When In<sub>4</sub>P<sub>2</sub>AsSb (space group I-4, tetragonal) is calculated with PET-OMat-S (machine-learned potential), the shear modulus (Hill average) is 26.48 GPa, the Young's modulus (Hill average) is 67.24 GPa, the elastic constant C11 is 72.10 GPa, the elastic constant C12 is 36.53 GPa, the elastic constant C13 is 37.30 GPa and the elastic constant C33 is 71.12 GPa.

When GaAl<sub>2</sub>N<sub>3</sub> (space group I4/mmm, tetragonal) is calculated with PBEsol, the lowest optical phonon at the zone centre (negative if imaginary) is 202.0 cm⁻¹, the mean lattice thermal conductivity at 300 K is 26.64 W/(m K), the lattice thermal conductivity across the c axis at 300 K is 29.94 W/(m K) and the mean lattice thermal conductivity at 300 K with a single isotope of each element is 26.81 W/(m K).

When CdAg (space group I4<sub>1</sub>/amd, tetragonal) is calculated with WC (remark: doubtful), the mean Fermi velocity is 12.81 10⁵ m/s.

When Li4RaSb2 (space group R-3m) (+1% biaxial strain in the (0001) plane) is calculated with PET-MAD-S 1.6 (machine-learned potential) (remark: without LO-TO splitting), the highest zone-center phonon is 346 cm⁻¹.

When HfV<sub>3</sub>Al<sub>2</sub>C<sub>2</sub> (space group P3m1, trigonal) is calculated with mBEEF, the density of states within about 0.2 eV of the Fermi level is 0.511 states/eV per atom.

We ran HSE06 on CaB<sub>2</sub>HfO<sub>6</sub> (space group R-3c, rhombohedral) and found that its lattice constant a is 4.902 Å, its lattice constant c is 32.91 Å, its density is 4.891 g/cm³ and its mean distance to the nearest neighbour is 1.548 Å.

We ran LDA on TiMoSi (space group Fmmm, orthorhombic) and found that its computed band gap is 0.00 eV.

When BaSrAl<sub>4</sub>S<sub>4</sub>Se<sub>4</sub> (space group C222, orthorhombic) (at p = 2 GPa) is calculated with r2SCAN (remark: without LO-TO splitting), the highest zone-center phonon is 496 cm⁻¹.

When Ti<sub>4</sub>WPd<sub>3</sub> (space group P4/mmm, tetragonal) is calculated with r2SCAN, the density of states within about 0.2 eV of the Fermi level is 1.111 states/eV per atom.

We ran PBEsol+D3 on GaAl<sub>2</sub>P<sub>2</sub>As (space group I-4m2, tetragonal) (+1.5% [110] uniaxial strain) and found that its volume is 21.1 Å³ per atom.

When SnCuGe (space group F-43m) is calculated with HSE06 (remark: doubtful), the density of states within about 0.2 eV of the Fermi level is 0.463 states/eV per atom and the mean Fermi velocity is 10.78 10⁵ m/s.

We ran LDA (VWN) on KMgSb (space group P4/nmm) and found that its computed smallest direct gap is 1.163 eV.